When Ce2Ni2In intermetallic (No. 127) is calculated with r²SCAN, the elastic stiffness constant C11 is 127 GPa, the elastic stiffness constant C12 is 71.9 GPa, the elastic stiffness constant C13 is 75.9 GPa, the elastic stiffness constant C33 is 113 GPa, the elastic stiffness constant C44 is 39.9 GPa and the elastic stiffness constant C66 is 45.2 GPa.